Calculated properties

lutetium magnesium iron boride (LuMgFe8B2) in P6/mmm was studied in DFT-r2SCAN, where its net magnetization equals 1.5 μB/atom.

ordered Sc0.75In0.25N in P63/mmc was studied in DFT-r2SCAN, where its net magnetization equals 0.0 μB/atom.

calcium aluminum fluoride (Ca2Al5F19) in P21/m was studied in DFT-r2SCAN, where its net magnetization equals 0.0 μB/atom.

Ba6Hf3TaMoReO18 in Pm was studied in DFT-r2SCAN, where its net magnetization equals 0.0 μB/atom.

Within r2SCAN+U+rVV10, nickel zirconium tin oxide (NiZrSnO6) in P21212 is found to have a net magnetization of 0.0 μB/atom.

Within DFT-r2SCAN, Cu4GeO4 in Pcca is found to have a net magnetization of 0.0 μB/atom.

Within DFT-r2SCAN, HfTi7MnB18 in R3m is found to have a net magnetization of 0.1 μB/atom.

Within DFT-r2SCAN, Ni4Sb3Te2 in P63/mmc is found to have a net magnetization of 0.0 μB/atom.

YBiIrO5 in P-1 was studied in r2SCAN+rVV10 (remark: the magnetic order is undecided), where its net magnetization equals 0.0 μB/atom.

Within DFT-r2SCAN, iron gallium boride (FeGaB) in Pmmm (remark: the magnetic order is undecided) is found to have a net magnetization of 0.2 μB/atom.

MgBeS2 in P3m1 was studied in r2SCAN+rVV10, where its net magnetization equals 0.0 μB/atom.

Within r2SCAN+rVV10, lanthanum bismuth oxide (LaBiO2) in Cccm is found to have a net magnetization of 0.0 μB/atom.